bare β-Ga2O3(010), C atom (in CHO2; bonded to H and 2 O) of reacted HCOOH (split into CHO2 (on Ga) and H (on O)), coverage 0.73 per nm² by r2SCAN on r2SCAN+rVV10 geometries (remark: the surface is metastable, as it has a lower form; other products may be lower; less sure, as electrons probably drifted into a level that the hole pulls down) => Bader charge of C (with the core hole, counting its charge) 0.53 e, adsorbate's gain of Bader electrons with the core hole (which overstates the charge transfer) 0.43
wurtzite gallium nitride [P63mc, No. 186], Cd-vacancy pair (Cd_Ga–V_N), charge +1, spin 1/2, about Cs symmetry, nucleus: Ga with 3 N at 1.89 Å, 3.24 Å from the atom with the most spin by HSE06 (remark: this charge is never the stable one; the isotropic part lacks core polarization) => principal ⁶⁹Ga hyperfine value (smallest in size) 12.6 MHz, principal ⁶⁹Ga hyperfine value (middle in size) -45.2 MHz, principal ⁶⁹Ga hyperfine value (largest in size) -45.2 MHz
B at the (20-21)[1-210] symmetric tilt grain boundary in hcp Ru, interstitial, 4.18 solute atoms per nm² by PBEsol + Landauer transport (remark: the same calculation in r2SCAN missed its lab check on pure metals' clean boundaries; may not be converged) => specific resistance added to the clean boundary's 0.007 fΩ m², specific resistance 0.479 fΩ m², mean electron reflection probability 41.7 %, Landauer conductance per area 0.8707 ×10¹⁵ S/m²
uncovered (10-10) surface of hexagonal wurtzite-type ZnO, ordered monolayer of the thiol C11H24OS (R-SH → RS* + H*, R = 11-hydroxyundecyl, H* on a surface anion), 4.47 × 10¹⁴ molecules/cm², 3 per cell by rev-vdW-DF2 (remark: not checked against measurements) => reaction energy per molecule (from the uncoated surface and the gas, negative if favourable) -2.71 eV, reaction energy per area (from the uncoated surface and the gas, negative if favourable) -12.1 eV/nm²
hydroxylated m-HfO2 (001) with bridging OH at 7.6 per nm², one impact of a neutral 25 eV Ar atom, incident along the normal, aimed at a point 0.1 Å from the highest Hf atom, on a line that passes 1.83 Å from O at the top and 1.78 Å from O 0.3 Å below the top, slab at 0 K, at the moment of the greatest force on the projectile by RPBE on r2SCAN geometries (remark: not checked against measurements; one trajectory, not a mean) => potential energy (relative to the slab at rest and the projectile far away) 20.41 eV
Al(CH3)3I* + Cu* → Al(CH3)2I* + Cu(CH3)* on θ-CuAl2(101) with mixed Al/Cu termination by RPBE//rev-vdW-DF2 (remark: the saddle is only one stage's, and another may be higher; DFT didn't follow the whole path) => activation barrier from the separately adsorbed reactants 0.57 eV
outward diffusion of S at the stepped Ir(211) surface, 1.4 S atoms/nm², from its most stable site 2.15 to 4.3 Å deep to that up to 2.15 Å deep by rev-vdW-DF2 (remark: not checked against measurements; metastable, as a structure with a displaced host atom lies over 1 eV lower; the saddle leads to a state with a displaced host atom; not the effective barrier, as the route passes a lower minimum that would trap the atom) => energy of the saddle point relative to the starting site (without zero-point energy) 0.16 eV
a-In-Zn-O (cation ratio In:Zn = 1:3), In atom (with a share of the trapped electrons; neighbours O at 2.12, 2.15, 2.17 and 2.33 Å; nearest metal In at 2.86 Å; 2.04 Å from the defect) at an O vacancy (charge 0; the missing O was bonded to 3 In and 1 Zn; nearest metals In at 1.8 Å, In at 2.0 Å, Zn at 2.5 Å, In at 2.7 Å and In at 3.5 Å) by HSE06 on r2SCAN geometries (remark: such values missed their lab check, which had only other elements; a learned potential made the glass; it may ionize in a larger cell) => quadrupole coupling C_Q of ¹¹⁵In -270 MHz, field-gradient asymmetry η 0.74